Calculated properties

Calculations on Al₅Ni₄Co (P3m1) (at 2 GPa) with PBEsol yield a mean atomic volume of 12.3 Å³ per atom.
Calculations on Al₄AgCuNi₆ (I4/mmm) with PET-OMat-S (machine-learned potential) yield a mean atomic volume of 12.3 Å³ per atom.